We ran harmonic transition-state theory on RPBE//rev-vdW-DF2 on the reaction Rh(CH2CHCHCH2)(Cp)* → Rh(cyclo[CCHCHCHCH])(CH2CHCHCH2)* + H* on Rh(111) precovered with 5.7 NH per nm² (1.57 nm² cell) (remark: may be too fast, as any rise to the separated fragments isn't counted) and found that its log10 of the reactive uptake coefficient at 300 °C, excluding site blocking by the layer is -23.2. When arsenic on the silicon site adjacent to zirconium on the silicon site in low quartz (silica) (charge 0, spin 1/2, about C1 symmetry, nucleus: O with 1 As at 1.72 Å and 1 Zr at 1.98 Å, 1.72 Å from the atom with the most spin) is calculated with HSE06 (remark: this charge is never the stable one), the PAW-sphere p spin population of the atom is 0.021 electrons. We ran LAK with a full core hole on r2SCAN geometries on an O atom (neighbours Ga at 1.80 Å (which has 4 O), Zn at 1.91 Å (4 O), Zn at 1.92 Å (5 O); 3.78 Å from the defect) at an O vacancy (charge 0; the missing O was bonded to 2 Ga and 1 Zn; nearest metals Ga at 1.0 Å, Ga at 2.0 Å, Zn at 2.4 Å, Zn at 3.1 Å and Zn at 3.6 Å) in amorphous 1:3:6 indium-gallium-zinc oxide (1 eV broadening, energy scale calibrated to ZnO's measured peak) (remark: not checked against measurements; a learned potential made the glass) and found that its cross section at the 1st of 2 maxima in the O K-edge NEXAFS spectrum is 1.18 Mb and its peak absorption cross section at the oxygen K edge (2nd peak out of 2) is 0.34 Mb. When the reaction Hf* + 4 F* + 4 H2O(g) → Hf vacancy + Hf(OH)4(g) + 4 HF(g) at a top Hf atom (originally bonded to 6 F; already out on the surface, 6.3 Å from its lattice site) on fluorinated m-HfO2(-111) with 18.3 F/nm² (in a rebuilt form of the surface, 1.31 nm² cell) is calculated with rev-vdW-DF2//r2SCAN+rVV10 (remark: r2SCAN+rVV10 missed its lab check on which materials etch; the surface has many rebuilt forms, and lower ones may exist; the surface is metastable, as it has a lower form), the overall ΔE per removed atom is 4.21 eV. When antimony on the lanthanum site in hexagonal lanthanum oxide (net spin 0 μB at charge +2 and 1 μB at charge +1, in a metastable form at charge +1) is calculated with DD-r2SCAN (remark: one charge is never the lowest (negative U); such values missed their lab check), the relaxation energy in charge state +2, from the equilibrium geometry of charge state +1 is 2.64 eV and the relaxation energy in charge state +1, from the equilibrium geometry of charge state +2 is 1.73 eV. When the reactant-side complex in the gas-phase protolytic ligand exchange MoF5 + (CH3)2NNH2 → Mo(CH3N(CH3)NH)F4 + HF (doublet) is calculated with PW6B95-D3(BJ)//ωB97X-D3(BJ) (remark: not checked against measurements), the H_rel (298 K, separated reactants as zero) is -144.4 kJ/mol. We ran r2SCAN on fluorine on the nitrogen site adjacent to sulfur on the nitrogen site in gallium nitride (GaN) (charge +1) (remark: such values missed their lab check, which had only other elements) and found that its Ga 2p XPS binding energy shift from the pristine host (initial-state approximation, one atom 1.9 Å away from the defect center) is 0.56 eV, its average initial-state Ga 2p core-level shift (CLS, binding-energy scale) from pristine bulk for 3 atoms in the shell 2.6 Å from the defect center, lower in value of the shell's 2 environments is 0.82 eV, its initial-state ΔE_B(Ga 2p) w.r.t. perfect crystal (one atom at r = 2.6 Å from defect center, higher-valued of 2 site types at this r) is 0.92 eV, its Ga 2p XPS binding energy shift from the pristine host (initial-state approximation, one atom 3.1 Å away from the defect center) is 0.45 eV, its Ga 2p XPS binding energy shift from the pristine host (initial-state approximation, one atom 3.5 Å away from the defect center) is 0.25 eV and its Ga 2p XPS binding energy shift from the pristine host (initial-state approximation, one atom 3.7 Å away from the defect center) is 0.77 eV. When a surface Hf atom (bonded to 6 O and H; 1.4 Å below the adsorbate-free surface's top heavy atom) beside intact adsorbed SiH2(NHtBu)2 on bare (-111) surface of monoclinic HfO2 (coverage 0.76 per nm²) is calculated with r2SCAN+rVV10 (remark: at best metastable, as a reacted form is lower), the shortest Hf-O bond distance is 2.03 Å, the longest Hf–O bond length is 2.21 Å and the bond distance R(Hf–H) is 2.06 Å.